First-principles data

compound, symmetry, system, functional, remark, result
"Ca-Ti co-doped h-BN-like AlN (8.33% Ca, 8.33% Ti of cation sites), constrained to be planar", -, "clamped to the wurtzite phase's (0001) plane at -2% biaxial strain, one quasi-random Al40Ca4Ti4N48 cell", GGA-PBEsol, not checked against measurements, film energy relative to the wurtzite-type film 477.6 meV per formula unit
an O vacancy in amorphous In-Ta oxide (In:Ta = 5:1), -, mean over sites, r²SCAN, a learned potential made the glass; not checked against measurements, "lowest one-hop vacancy diffusion barrier, q = +2 0.60 eV"
oxygen vacancy in amorphous Ga–Zn–O (Ga:Zn = 1:5), -, -, r2SCAN + transition-state theory, a learned potential made the glass; not checked against measurements, "standard deviation over samples of the activation energy of the defect's diffusivity at charge +2, 100 to 400 °C 0.17 eV"
bixbyite In2O3, "Ia-3, cubic", "missing O atom neighboring N replacing O, net spin 1 μB at charge +2 and 0 μB at charge +1, in a metastable form at charge +2", DD-r2SCAN, one charge is never the lowest (negative U); the host also self-traps holes; such values missed their lab check, emission bandwidth at 0 K for hole capture by a center of charge +1 0.39 eV
bare β-Ga2O3(010), -, "O atom (in CHO2; bonded to C, and to Ga of the surface; one of 2 alike) of reacted HCOOH (split into CHO2 (on Ga) and H (on O)), coverage 0.73 per nm²", r2SCAN on r2SCAN+rVV10 geometries, "the surface is metastable, as it has a lower form; other products may be lower", "ground-state partial charge on O from Bader analysis -1.22 e; Bader charge on O in the core-hole state, including the charge of the hole -0.70 e; adsorbate's uptake of Bader electrons in response to core ionisation (overstates the charge transfer) 0.23; initial-state O 1s CLS range over like atoms (max − min) 0.25 eV"
interstitial Cl in amorphous Ga-Zn oxide (Ga:Zn = 2:1), -, "at a site where it rests at charge -1 as a chloride ion, with Cl bonded to Zn at 2.31 Å, Zn at 2.40 Å, Fermi level at the conduction band minimum, against ½Cl2", HSE, a learned potential made the glass; not checked against measurements; one site in one model, formation energy in charge state -1 -1.35 eV
low-density amorphous InGaZnO4 (5.24 g/cm³), -, "In atom (neighbours O at 2.06, 2.08, 2.09, 2.17 and 2.28 Å; nearest metal Zn at 3.12 Å; 6.07 Å from the defect) at an O vacancy holding one H (charge 0; as H on metal; the missing O was bonded to 2 In and 1 Ga; nearest metals Ga at 1.9 Å, In at 2.3 Å, In at 2.4 Å, In at 2.9 Å and Ga at 3.2 Å)", LAK on r2SCAN geometries, a learned potential made the glass; this form is never the stable one in HSE06, s-projected atomic spin population (PAW sphere) 0.004 electrons; p component of the local spin magnetization in the PAW sphere 0.001 electrons; d-orbital spin population in the atom's PAW sphere 0.000 electrons
N on the Si site near the interface of SiO2 on Si(001), -, "8.9 Å into the Si from interface 1, at a site bonded to 4 Si", TASK, one site in one model; the same calculation in HSE06 missed its lab check, Fermi energy relative to the Si VBM at which charge states +1 and 0 are equally stable 0.07 eV; Fermi energy relative to the Si VBM at which charge states 0 and -1 are equally stable 0.78 eV
a-In–Ga–Zn–O with cation ratio In:Ga:Zn = 5:1:6, -, "O atom (bonded to 3 In; 3.65 Å from the defect) at interstitial H (charge +1; as a hydroxyl; nearest metals In at 2.6 Å, Zn at 2.7 Å, In at 2.8 Å, In at 2.8 Å and Ga at 2.9 Å)", LAK on r2SCAN geometries, such values missed their lab check; a learned potential made the glass, C_Q(¹⁷O) 4.49 MHz
ML ZrSe2/ML In2S3 vdW heterostructure (In2S3 in the polar α-In2Se3 phase), -, "1×1 on 1×1 cells, the polar layer strained to fit, the polar layer's dipole away from ZrSe2, which lies on its sixfold side", rev-vdW-DF2 with spin-orbit coupling, "not checked against measurements; rough, as the gap is nearly or fully closed", theoretical bandgap 0.0 eV
a-In–Ga–Zn–O with cation ratio In:Ga:Zn = 2:3:1, -, "O atom (bonded to 3 In and 1 Zn; to 2 In and 1 Zn without the defect; 3.15 Å from the defect) at interstitial H (charge -1; as H on metal; nearest metals In at 2.0 Å, In at 2.0 Å, Ga at 2.6 Å, Zn at 3.2 Å and In at 3.3 Å)", r²SCAN, "not checked against measurements; a learned potential made the glass; usually not the lowest form at this charge; without the cell's charged background, about 0.2 eV higher per unit of positive charge; with the core hole its sign may differ", "O 1s binding energy shift without final-state effects, relative to the O average in the defect-free film 0.24 eV; change in the atom's initial-state O 1s binding energy on introducing the defect -0.07 eV"
"Li-Al co-doped h-BN-like ZnO (16.7% Li, 16.7% Al of cation sites), constrained to be planar", -, "stress-free, one quasi-random Zn32Li8Al8O48 cell", r²SCAN, the same calculation in HSE06 missed its lab check, theoretical bandgap (counting any defect levels) 1.5 eV
hexagonal La2O3, P-3m1, K on La's site, r2SCAN with HSE06 band edges, r2SCAN misplaces the host's 4f levels; the host's gap may be too narrow; the carriers probably lie mostly on the host's atoms, (0/-2) level relative to the valence band maximum 1.02 eV; (0/-2) level's depth below the conduction band minimum 4.26 eV
4H-CSi, -, "Ti replacing Si neighboring antisite C on the Si sublattice, 4H polytype, charge 0, on the Si site with 4 C at 1.88 to 1.89 Å, atom: C with 3 Si at 1.86 Å and 1 Ti at 2.02 Å, 2.0 Å from the defect", r²SCAN, -, ground-state q_Bader(C) -2.53 e; Δq_Bader(C) relative to the pristine bulk 0.20 e
"bare θ-TaN(0001), ending in Ta", -, "F atom (in F4Mo; bonded to Mo; one of 2 alike) of reacted MoF6 (split into F4Mo (on Ta) and 2 × F (on Ta)), coverage 1.12 per nm²", RPBE ΔSCF on r2SCAN+rVV10 geometries, "not checked against measurements; the surface is metastable, as it has a lower form; other products may be lower", ΔBE(F 1s) vs. F bonded to Mo in MoF6(g) (adsorbate-free surface work function Φ added) -3.97 eV
a-In–Ga–Zn–O with cation ratio In:Ga:Zn = 10:1:1, -, "O atom (bonded to 2 In and 1 Ga; 2.94 Å from the defect) at interstitial H (charge -1; as a hydroxyl; nearest metals Ga at 2.7 Å, Zn at 2.7 Å, In at 2.8 Å, In at 3.0 Å and In at 3.2 Å)", r²SCAN, "such values missed their lab check; a learned potential made the glass; it may ionize in a larger cell; metals trap two of the electrons, and in HSE06 such forms are almost never as stable as charge +1; includes a lasting rearrangement of the glass", C_Q(¹⁷O) 5.16 MHz; EFG tensor asymmetry 0.39
diffusion of silver in bulk iridium, -, -, r²SCAN, this method missed its lab check, Em of the Ag–vacancy complex on Ir sites 2.58 eV
Ru at the Rh(111)/TaN(0001) coincidence interface with N-terminated WC-type TaN, -, "one solute atom per 1.00 nm², matched at 16:13 surface cells, rotated by 13.9°, TaN strained by 1.5% and 1.5%", r²SCAN, "this method missed its lab check; an idealized interface, with no sites tried inside the TaN; the host has moments that may be an artifact; the fracture surfaces are metastable", "change in Griffith work of interfacial separation per solute atom (Rice-Wang, negative if embrittling), solute on the TaN fracture surface 1.01 eV; change in work of separation per unit area, solute on the TaN fracture surface 0.16 J m-2"
cubic diamond (C), -, "C interstitial neighboring a substitutional Be impurity, charge -1, spin 1/2, about C1 symmetry, nucleus: C with 4 C at 1.48 to 1.56 Å, 2.05 Å from the atom with the most spin", PBEsol on HSE06 geometries, this charge is never the stable one, isotropic HFCC for ¹³C 47.3 MHz; anisotropic ¹³C HFC A_aniso (A∥ = A_iso + 2A_aniso) 3.23 MHz; net spin within the atom's Voronoi cell 0.034 electrons
gaseous FeCp(CO), -, name: carbonyl(cyclopentadienyl)iron, binary-encounter-Bethe (BEB) theory on G0W0 levels//ωB97X-D3(BJ), not checked against measurements, total electron ionization cross section at 8 eV 0.0907 Å²; total electron ionization cross section at 10 eV 0.741 Å²; total electron ionization cross section at 12 eV 1.65 Å²; total electron ionization cross section at 15 eV 3.37 Å²; total electron ionization cross section at 20 eV 7.03 Å²; total electron ionization cross section at 30 eV 12.7 Å²
corundum (Al2O3), -, "Ru interstitial defect, charge +3, spin 1/2, about C1 symmetry, nucleus: Al with 6 O at 1.80 to 2.12 Å, 3.49 Å from the atom with the most spin", PBEsol on HSE06 geometries, the isotropic part lacks core polarization, isotropic ²⁷Al HFCC 9.25 MHz; b(²⁷Al) = (A∥ − A_iso)/2 1.13 MHz
monoclinic ZrO2, P21/c, "N on O's site next to N on O's site, charge +1, spin 1/2, on the O site with 3 Zr at a mean 2.09 Å and the O site with 3 Zr at a mean 2.09 Å, about C1 symmetry, nucleus: Zr with 6 O at 2.06 to 2.29 Å and 1 N at 2.21 Å, 2.21 Å from the atom with the most spin", HSE, -, ⁹¹Zr nuclear quadrupole coupling constant (NQCC) 20.8 MHz; asymmetry parameter of the electric-field-gradient (EFG) tensor 0.87; net spin within the atom's Voronoi cell 0.008 electrons; d-orbital spin population in the atom's PAW sphere 0.003 electrons
ordered Ga0.125Al0.875N, "Cm, monoclinic", "K replacing Ga, an ordered alloy, in the growth that favours it most, with chemical potentials relative to the elements of -0.18 eV for K and -0.27 eV for Ga", r2SCAN with HSE06 band edges, not converged with the cell's size; not checked against measurements, "E_f(q = -2, EF = E_VBM) 11.77 eV; formation energy with the Fermi level at midgap 6.54 eV"
unpassivated Co(0001) surface, -, "reaction AlMe2(OiPr) → AlMe(OiPr)* + Me* (dissociative adsorption), 0.84 nm² cell", RPBE//r2SCAN+rVV10, r2SCAN+rVV10 missed its lab check on barriers; a higher saddle may lie on the way; the saddle covers only a later part of the step, activation energy relative to the initial point of the path 0.00 eV; transition state energy with respect to the isolated reactants -0.07 eV
amorphous In-Ga oxide (In:Ga = 1:2), -, "O atom (neighbours Ga at 1.90 Å (which has 5 O), In at 2.12 Å (5 O), In at 2.14 Å (5 O); 2.47 Å from the defect) at interstitial H (charge -1; as H on metal; nearest metals Ga at 1.6 Å, In at 2.1 Å, Ga at 2.8 Å, Ga at 2.8 Å and Ga at 2.8 Å)", HSE06 on r2SCAN geometries, such values missed their lab check; a learned potential made the glass; usually not the lowest form at this charge, C_Q(¹⁷O) 3.32 MHz; EFG tensor asymmetry 0.15
"initially bare TiN(100), then modified (N replaced by O: 11.2 per nm²)", -, "recoil ejection of Ti from the surface, kick along the outward normal to the Ti atom, which has 5 Ti-O bonds to the surface and lies 0.88 Å below the highest atom, 0.71 nm² cell at 0 K", PBEsol on r2SCAN geometries, not checked against measurements; the free atom's calculated spin isn't the real one's, ΔE for removal of neutral Ti to infinity (all atoms frozen) 7.37 eV
P_Si at the (111) twin boundary of MnP-type NiSi, -, one solute atom per 1.14 nm², RPBE, not checked against measurements, energy change on moving the solute from a substitutional site in bulk NiSi to the most stable segregation site -0.35 eV
"monoclinic HfO2, space group P21/c, doped with lutetium (6.25% of cation sites) and containing 1.56% compensating oxygen vacancies", -, "clamped to the polar phase's (111) plane at +2% biaxial strain, in its own lowest orientation, one quasi-random Hf30Lu2O63 cell", r²SCAN, not checked against measurements, energy above the polar Pca2_1 film -13.6 meV per formula unit
"PbSnSSe in SnS-type monolayer form, Sn and S up, Pb and Se down", -, "uniform polarization reversal at fixed lattice, s is the path length over all atoms", r2SCAN+rVV10, not checked against measurements, polar cation displacement in the armchair direction at s = 0.85 Å -0.22 angstrom; polar cation displacement in the armchair direction at s = 0.94 Å -0.28 angstrom; polar cation displacement in the armchair direction at s = 1.04 Å -0.32 angstrom
BN, F-43m, "interstitial F, charge -1", PBEsol (partly with r2SCAN force constants) + T-matrix, not checked against measurements; the defect's scattering is probably a little low; a charged defect's resonance can depend on the cell's size, lowest phonon scattering resonance frequency (sharp or broad) from phase-shift analysis 8.3 THz
amorphous In-Ga-Zn oxide (In:Ga:Zn = 3:1:1), -, "O atom (bonded to 3 In and 1 Ga; to 3 In without the defect; 2.66 Å from the defect) at an O vacancy holding two H (charge +2; as one H on metal and a hydroxyl; the missing O was bonded to 2 In and 1 Ga; nearest metals Ga at 1.7 Å, In at 2.3 Å, In at 2.9 Å, In at 3.3 Å and Zn at 3.4 Å)", LAK on r2SCAN geometries, such values missed their lab check; a learned potential made the glass; includes a lasting rearrangement of the glass, C_Q(¹⁷O) 1.80 MHz
rhombohedral InGaZnO4 (R3m) with Ce substituting for 11.1% of the In (1.4×10²¹ dopants per cm³), -, "crystal with Ga and Zn in separate layers, periodic array of neutral dopants, at the undoped r2SCAN lattice, no spin-orbit coupling", r²SCAN, "not checked against measurements; dopant states pin the Fermi level, so the carrier count is an estimate", Fermi level relative to the conduction band minimum in the rigid-band model of the undoped host with the same number of electrons 0.764 eV; D(EF) for rigid bands of the pure host at matched electron density 1.1e+21 per eV per cm³